DFT results

monoclinic zirconium(IV) oxide, Ni<sub>Zr</sub>, charge +1, spin 1/2, about C1 symmetry, nucleus: O with 3 Zr at 2.05 to 2.19 Å, 2.83 Å from the atom with the most spin by HSE06 (remark: a lower, rearranged state exists) → isotropic hyperfine parameter a for ¹⁷O -5.69 MHz, ¹⁷O dipolar hyperfine coupling T (A∥ = a<sub>iso</sub> + 2T) -4.94 MHz, ¹⁷O C<sub>Q</sub> 1.03 MHz, asymmetry parameter η 0.81, Voronoi atomic spin population ρ 0.026 electrons, s-projected spin magnetization within the atom's PAW sphere 0.001 electrons
HfO2 [Pca21], Si on Hf's site next to Si on Hf's site, charge -1, spin 1/2, about C1 symmetry, nucleus: O with 1 Si at 1.67 Å and 2 Hf at 2.05 to 2.24 Å, 1.67 Å from the atom with the most spin by HSE06 (remark: this charge is never the stable one; the electron may be partly the host's own) → isotropic hyperfine parameter a for ¹⁷O -45.0 MHz, ¹⁷O dipolar hyperfine coupling T (A∥ = a<sub>iso</sub> + 2T) -7.39 MHz, Voronoi atomic spin population ρ 0.045 electrons, s-projected spin magnetization within the atom's PAW sphere 0.005 electrons, integrated p spin density inside the atomic PAW sphere 0.031 electrons
α-aluminum(III) oxide [R-3c], Cu<sub>i</sub>-Ca<sub>Al</sub> pair, charge -1, spin 1/2, about C3 symmetry, nucleus: O with 4 Al at 1.83 to 2.02 Å, 4.82 Å from the atom with the most spin, mean of 3 alike by DD-PBE0 on HSE06 geometries (remark: this charge is never the stable one) → isotropic hyperfine parameter a for ¹⁷O -4.65 MHz, ¹⁷O dipolar hyperfine coupling T (A∥ = a<sub>iso</sub> + 2T) -0.30 MHz, ¹⁷O C<sub>Q</sub> 2.13 MHz, Voronoi atomic spin population ρ 0.002 electrons